Calculations on ZnSn₂O₃ in C2/m with WC (remark: doubtful) yield an effective mass of electrons of 0.68 m_e.
Calculations on NbTaO₅ in Pmc2₁ with r2SCAN yield an effective mass of electrons of 0.81 m_e.
Calculations on BiKO₂ in R3̄m with LDA yield an effective mass of electrons of 0.34 m_e.
Calculations on SnSi7C8 in Pm with GLLB-SC yield an effective mass of electrons of 0.36 m_e.
Calculations on LuLaMgS₄ in I4mm with vdW-DF-C09 yield an effective mass of electrons of 0.68 m_e.
Calculations on VNbO₅ in Cm ((001) in-plane biaxial strain of +3%) with PBEsol yield an effective mass of electrons of 0.80 m_e.
With PBE, we obtain for SnK₂CSiO₇ in P2₁/m an effective mass of electrons of 0.68 m_e.
With r2SCAN, we obtain for Ti₂SnBaO₆ in Amm2 an effective mass of electrons of 0.96 m_e.
With r2SCAN, we obtain for rock-salt CsBr in Fm-3m an effective mass of electrons of 0.39 m_e.
With GFN1-xTB (tight binding), we obtain for Mo₄S₇Se in P3m1 ((0001) biaxial strain, ε∥ = -1.5%, ε⊥ = 0) (remark: doubtful: it relaxed to a cell whose proportions differ from the given one's by over 8%) an effective mass of electrons of 0.85 m_e.
With mBJ, we obtain for Ti₂CaBaO₆ in Amm2 an effective mass of electrons of 0.92 m_e.
With PBE+D3(BJ), we obtain for CaRb₂H₂Cl₂ in P4/mmm an effective mass of electrons of 0.88 m_e.